Au [I4/mmm] was studied in PBE, where its electronic DOS in a window of about ±0.2 eV centered on the Fermi energy equals 0.280 states/eV per atom and its Fermi velocity averaged over the Fermi surface equals 14.00 10⁵ m/s.
Within r2SCAN, TiTaN2 [No. 156] (+2.4% (0001) biaxial strain, out-of-plane dimension fixed) is found to have an electronic DOS in a window of about ±0.2 eV centered on the Fermi energy of 0.673 states/eV per atom, a Fermi velocity averaged over the Fermi surface of 2.845 10⁵ m/s, a ΔE vs. the undeformed cell of 19.48 meV atom⁻¹ and an average in-plane stress (σxx + σyy)/2 (tensile > 0) of 10.21 GPa.
Within PBE, Ru2Cu [Fm-3m] (on the lattice of Al2Cu) is found to have an electronic DOS in a window of about ±0.2 eV centered on the Fermi energy of 1.652 states/eV per atom, a Fermi velocity averaged over the Fermi surface of 3.236 10⁵ m/s, a C11 of 105.5 GPa, a C12 of 155.2 GPa and a C44 of -1201 GPa.
Within rSCAN, RuCoNi2B4 [No. 6] is found to have an electronic DOS in a window of about ±0.2 eV centered on the Fermi energy of 0.384 states/eV per atom.
Ta2TiVC4 [P2/m] (+2% biaxial strain in the (001) plane) was studied in LDA (VWN), where its electronic DOS in a window of about ±0.2 eV centered on the Fermi energy equals 0.418 states/eV per atom.
Within PW91, Mg2AsH [No. 123] is found to have an electronic DOS in a window of about ±0.2 eV centered on the Fermi energy of 0.080 states/eV per atom, a VRH shear modulus G of 38.80 GPa, a VRH-averaged elastic modulus E of 95.61 GPa, a C11 of 111.5 GPa, a C12 of 46.15 GPa and a C13 of 16.67 GPa.
Within BLYP, TiCu [No. 187] is found to have an electronic DOS in a window of about ±0.2 eV centered on the Fermi energy of 1.173 states/eV per atom and a Fermi velocity averaged over the Fermi surface of 2.718 10⁵ m/s.
Within PBEsol, WMoCuAl5 [No. 123] ([110]–[001] shear strain: +0.75%) is found to have an electronic DOS in a window of about ±0.2 eV centered on the Fermi energy of 0.118 states/eV per atom, a ΔE vs. the undeformed cell of 0.280 meV atom⁻¹ and a stress in shear of 0.836 GPa.
Within TPSS, Ir2Ni2SiGe3 [No. 6] (under 16 GPa pressure) (remark: doubtful: the k-mesh, or the interpolation on it, may be too coarse) is found to have an electronic DOS in a window of about ±0.2 eV centered on the Fermi energy of 0.342 states/eV per atom.
FeB-type hafnium monosilicide [No. 62] (-3% (001) biaxial strain, out-of-plane dimension fixed) was studied in PBEsol, where its electronic DOS in a window of about ±0.2 eV centered on the Fermi energy equals 0.237 states/eV per atom.
Within PW91, TaMo3 [No. 65] is found to have an electronic DOS in a window of about ±0.2 eV centered on the Fermi energy of 0.485 states/eV per atom and a Fermi velocity averaged over the Fermi surface of 6.704 10⁵ m/s.
Within rev-vdW-DF2, PtWSe4 [P2/m] is found to have an electronic DOS in a window of about ±0.2 eV centered on the Fermi energy of 0.538 states/eV per atom.
MoFeB8 [No. 12] was studied in PBE, where its electronic DOS in a window of about ±0.2 eV centered on the Fermi energy equals 0.102 states/eV per atom.
Co3Pd3Sn2 [R3m] was studied in RPBE, where its electronic DOS in a window of about ±0.2 eV centered on the Fermi energy equals 0.930 states/eV per atom, its spin polarization near EF equals -59.56 % and its maximum spin magnetic moment on a single atom equals 1.758 μ_B.
Within optB88-vdW, VSnSe2S2 [No. 156] (-3% [1-100] uniaxial strain) is found to have an electronic DOS in a window of about ±0.2 eV centered on the Fermi energy of 0.341 states/eV per atom, a spin polarization near EF of 72.40 % and a maximum spin magnetic moment on a single atom of 1.176 μ_B.
ZrP2 [P6/mmm] was studied in r2SCAN, where its electronic DOS in a window of about ±0.2 eV centered on the Fermi energy equals 0.545 states/eV per atom.